[r2SCAN meta-GGA] AlBN2 (R3m), (11-20) surface, 7.1 Å film: calculated smallest direct gap = 2.796 eV
[vdW-DF2] SnPbSSe (Cm), (010) surface, film thickness 12.6 Å: calculated smallest direct gap = 1.310 eV
[HSE06 hybrid DFT] WTi2CaO8 (C2/m), (100) surface, film thickness 7.0 Å: calculated smallest direct gap = 4.612 eV
[HSE06@PBE] α-Ga2O3 (R-3c): calculated smallest direct gap = 4.636 eV; vs observed: smallest direct gap 5.32 eV (corundum)